First-principles data

EuPbBi2 (space group P4/mmm) / r2SCAN+rVV10 / magnetic moment 0.00 μB per atom
Fe₂O₁₃V₄ (space group #12) / r2SCAN+U / magnetic moment 0.00 μB per atom
CoO₆WZn₂ (space group #146) / r2SCAN+U / magnetic moment 0.00 μB per atom
H₁₃Li₅Ni₂ (space group #123) / r2SCAN / magnetic moment 0.00 μB per atom
CuNa₂RbSe₂ (space group #139) / r2SCAN+rVV10 / magnetic moment 0.00 μB per atom
Ca₂PbS₃ (space group #164) / r2SCAN / magnetic moment 0.00 μB per atom
As₂O₃ (space group #150) / HSE06+D3 / magnetic moment 0.00 μB per atom
zinc-blende CdTe (space group #216) / r2SCAN+D3 / magnetic moment 0.00 μB per atom
YFe2Si2 (space group I4/mmm) / PBE / magnetic moment 0.00 μB per atom
Nb3Bi2 (space group R-3m) / r2SCAN / magnetic moment 0.00 μB per atom
BiISe (space group #156) / HSE06+D3 / magnetic moment 0.00 μB per atom
Ni₃PdTi₄ (space group #38) / r2SCAN (remark: the magnetic order is undecided) / magnetic moment 0.00 μB per atom
Sr2(SO4)2·H2O (space group P3121) / r2SCAN+rVV10 / magnetic moment 0.00 μB per atom
YCo6 (space group P42/mnm) / r2SCAN / magnetic moment 1.40 μB per atom
MgO₆Sb₂ (space group #162) / r2SCAN+U / magnetic moment 0.00 μB per atom
CHf₂N₄ (space group #164) / PBE / magnetic moment 0.00 μB per atom
AsH₂PSi₂ (space group #6) / r2SCAN / magnetic moment 0.00 μB per atom
LiO₄Re (space group #82) / r2SCAN+rVV10 / magnetic moment 0.00 μB per atom
ClF₃V (space group #41) / r2SCAN+rVV10 / magnetic moment 0.00 μB per atom
Br₁₂Co₃Ru₂ (space group #157) / r2SCAN+U (remark: the magnetic order is undecided) / magnetic moment 0.41 μB per atom
Rb2LuMnO4 (space group P-1) / r2SCAN+U+rVV10 / magnetic moment 0.00 μB per atom
CsW2O6 (space group Fd-3m) / PBEsol / magnetic moment 0.11 μB per atom
Cu₂Mg₃Ni₂O₈ (space group #12) / r2SCAN / magnetic moment 0.00 μB per atom
CuKTe₄Y₂ (space group #63) / r2SCAN / magnetic moment 0.00 μB per atom